First-principles data

compound & symmetry & case & functional & result & measured \\
\hline
WSeTe & C2/m & -3% biaxial strain in the (100) plane, other dimensions held & SCAN & DOS near E$_{F}$ (about ±0.2 eV) 0.242 states/eV per atom & - \\
bct Si & I4/mmm, no. 139 & at 2 GPa & HSE06 hybrid DFT & calculated energy band gap 0.71 eV & Si (Fd-3m) at ambient pressure: band gap 1.09 eV (pure) \\
NiCu & C2/m, no. 12 & - & HSE06 hybrid DFT & calculated energy band gap 0.00 eV & - \\
SiAsS & P-1 & +2.4% uniaxial strain along [100], other dimensions held & HSE06+D3 & lowest zone-centre optic mode frequency (negative when imaginary) 112.4 cm-1 & - \\